Calculated properties

formula  case  theory  remark  result
α-cristobalite SiO2(101) with 4.9 single silanols per nm²  reaction O-H* + Ni(acac)2 → O-Ni(acac)* + Hacac (first ligand exchange), 1.63 nm² cell  HSE06-D3(BJ)//r2SCAN+rVV10  r2SCAN+rVV10 missed its lab check on barriers; a spin crossing wasn't calculated; its electronic state is in doubt  activation energy from the adsorbed state 0.87 eV; E_TS relative to separated reactants -0.58 eV; energy barrier of the reverse surface reaction, from adsorbed products 0.19 eV
otherwise H-passivated Si(110) surface  reaction GeH3Cl(g) → GeH3* + Cl* (dissociative adsorption) at two bonded surface atoms (bare Si and bare Si), lateral cell area of 1.25 nm²  HSE06-D3(BJ)//r2SCAN+rVV10 with a ωB97M-V cluster correction  r2SCAN+rVV10 missed its lab check on barriers  activation energy from the adsorbed state 0.16 eV; E_TS relative to separated reactants -0.48 eV; reverse activation barrier E_a(rev) 2.39 eV; overall activation energy, largest rise from any state to a later one 0.16 eV